{"compound": "Ag4InBi3Sb4", "space_group": "Pm", "method": "PBEsol", "lowest optical phonon at the zone centre (negative if imaginary) [cm⁻¹]": 11.02}
{"compound": "Na6OS2", "space_group": "P-3m1", "method": "r²SCAN+D4", "lowest optical phonon at the zone centre (negative if imaginary) [cm⁻¹]": -82.83, "mean electronic relative permittivity": 3.483, "long-wavelength refractive index (mean over directions)": 1.866, "birefringence (extraordinary less ordinary index)": 0.016}